Task: estimate the r2SCAN meta-GGA result for a neutral Nb-on-Ga antisite in GaNb2C (space group R-3m) (28-atom supercell, referenced to the pure elements).
Answer: ΔE_f -0.13 eV